We ran r2SCAN on K12Ga5Ge7H41 (space group Pm) and found that its ρ is 2.20 g/cm3, its energy relative to the most stable decomposition products is 1 meV per atom and its energy of cohesion is 2.48 eV per atom.